formula & system & method & remark & bond distance R(Sn–N) [Å] & tin–silicon bond distance to the surface [Å] & height above the topmost non-hydrogen atom of the adsorbate-free surface [Å] \\
\hline
clean C54-TiSi2(001) & Sn atom (bonded to 2 N, and to 2 Si of the surface) of intact adsorbed Sn(NMe2)4, adsorbed at an areal density of 0.64/nm² & r2SCAN+rVV10 & the thin slab distorts; the surface is metastable, as it has a lower form; partly dissociated, with a bond stretched by over 18%; at best metastable, as a reacted form is lower & 2.08 & 2.79 & 2.3 \\